- polar orthorhombic (Pca21) ZrO2 with Gd on 12.5% of the cation sites and Nb on 12.5% of the cation sites, stress-free, one quasi-random Zr24Gd4Nb4O64 cell, single domain, axis 1 the long one and 3 along the polarization as counted from fluorite: r²SCAN+rVV10 clamped-ion contribution to the piezoelectric constant e33 0.65 C/m2, piezoelectric tensor component e33, internal-displacement contribution -3.09 C/m2, clamped-ion elastic modulus C33 414 GPa
- Pca21-phase HfO2 in which Zr fills adjacent cation planes normal to b in turn, on 25% of the cation sites, stress-free, Hf24Zr8O64 cell, single domain, axis 1 the long one and 3 along the polarization as counted from fluorite: r²SCAN+rVV10 clamped-ion contribution to the piezoelectric constant e33 0.63 C/m2, piezoelectric tensor component e33, internal-displacement contribution -2.10 C/m2, clamped-ion elastic modulus C33 447 GPa
- beryllium- and tin-codoped wurtzite GaN, with 8.33% and 8.33% of cation sites occupied, respectively, stress-free, one quasi-random Ga40Be4Sn4N48 cell, single domain: r²SCAN+rVV10 clamped-ion contribution to the piezoelectric constant e33 -0.81 C/m2, piezoelectric tensor component e33, internal-displacement contribution 1.63 C/m2, clamped-ion elastic modulus C33 455 GPa
- polar orthorhombic ZrO2 (space group Pca2_1) with 3.12% of the cations replaced by Al and 1.56% of the anions replaced by F, stress-free, one quasi-random Zr31AlO63F cell, single domain, axis 1 the long one and 3 along the polarization as counted from fluorite: r²SCAN+rVV10 clamped-ion contribution to the piezoelectric constant e33 0.62 C/m2, piezoelectric tensor component e33, internal-displacement contribution -2.27 C/m2, clamped-ion elastic modulus C33 424 GPa
- Pca2₁ HfO2 with an uncompensated oxygen-vacancy concentration of 3.12% of the O sublattice, (111) film at 0% biaxial strain, Hf32O62 cell, single domain, axis 1 the long one and 3 along the polarization as counted from fluorite: r²SCAN+rVV10 clamped-ion contribution to the piezoelectric constant e33 0.62 C/m2, piezoelectric tensor component e33, internal-displacement contribution -2.28 C/m2, clamped-ion elastic modulus C33 438 GPa
- polar orthorhombic (Pca21) HfO2 with Ti on 25% of the cation sites, stress-free, one quasi-random Hf24Ti8O64 cell, single domain, axis 1 the long one and 3 along the polarization as counted from fluorite: r²SCAN+rVV10 clamped-ion contribution to the piezoelectric constant e33 0.67 C/m2, piezoelectric tensor component e33, internal-displacement contribution -2.74 C/m2, clamped-ion elastic modulus C33 458 GPa
- ZnO (wurtzite), Ca content 33.3% of cation sites, stress-free, one quasi-random Zn32Ca16O48 cell, single domain: r²SCAN+rVV10 clamped-ion contribution to the piezoelectric constant e33 -0.49 C/m2, piezoelectric tensor component e33, internal-displacement contribution 2.38 C/m2, clamped-ion elastic modulus C33 232 GPa
- polar orthorhombic (Pca21) Hf0.5Zr0.5O2 with Ge on 6.25% of the cation sites, (111) film at +2% biaxial strain, one quasi-random Hf15Zr15Ge2O64 cell, single domain, axis 1 the long one and 3 along the polarization as counted from fluorite: r²SCAN+rVV10 (remark: functionals disagree widely) clamped-ion contribution to the piezoelectric constant e33 0.52 C/m2, piezoelectric tensor component e33, internal-displacement contribution -2.85 C/m2